DFT results

Calculations on O substituting for N (next to 1 Ge and 3 Si) in GeSi2N4 (space group Imma) (1 in 16) with r2SCAN meta-GGA yield a cell length a of 5.608 Å, a b of 5.602 Å, a lattice parameter c of 7.929 Å, an average bond length at the dopant site (4 nearest neighbors) of 2.018 Å and a relative variation of the volume per atom of 1.046 %.
Calculations on KNaPbN2 (space group P-4m2) with GGA-PBE yield a cell length a of 4.101 Å, a lattice parameter c of 6.443 Å, a density of 4.556 g/cm^3, an average nearest-neighbour interatomic distance of 2.466 Å and a mean N–neighbor distance (4 nearest neighbors) of 2.355 Å.
With r2SCAN meta-GGA, we obtain for ordered Ge0.25Si0.75 (space group P2/m, monoclinic) a cell length a of 6.724 Å, a b of 3.890 Å and a lattice parameter c of 6.726 Å.
Calculations on InGaAl2Sb4 (space group Cm, monoclinic) with r2SCAN meta-GGA yield a cell length a of 14.66 Å, a b of 4.428 Å, a lattice parameter c of 7.676 Å and an interaxial angle β in the conventional cell of 99.98 deg.